{"formula": "bare anatase-phase TiO2 (101) substrate", "case": "surface Ti atom (bonded to 5 O, and to Cl of the adsorbate; 0.7 Å below the adsorbate-free surface's top heavy atom; one of 2 alike) beside intact adsorbed TaCl5, coverage 0.86 per nm²", "xc": "PBEsol ΔSCF on r2SCAN+rVV10 geometries", "remark": "its lab check passed, but had no case like this; less sure, as electrons probably drifted into a level that the hole pulls down; less sure for a transition metal in a compound", "Ti 2p3/2 core-level shift with respect to the substrate line [eV]": -0.11}